DFT results

wurtzite aluminium nitride (P6_3mc, #186), S_N–S_N, charge -1, spin 1/2, about Cs symmetry, nucleus: Al with 3 N at 1.89 to 1.90 Å and 1 S at 2.25 Å, with the most spin by PBEsol on HSE06 geometries (remark: the isotropic part lacks core polarization) => ²⁷Al Fermi contact coupling A_iso 246 MHz, ²⁷Al anisotropic hyperfine constant b (A∥ = a + 2b) 27.2 MHz
α-Al2O3 (R-3c), C on O's site next to Mg on Al's site, charge 0, spin 1/2, about C1 symmetry, nucleus: Al with 6 O at 1.83 to 1.98 Å, 2.88 Å from the atom with the most spin by PBEsol on HSE06 geometries (remark: the isotropic part lacks core polarization) => ²⁷Al Fermi contact coupling A_iso 22.9 MHz, ²⁷Al anisotropic hyperfine constant b (A∥ = a + 2b) 1.81 MHz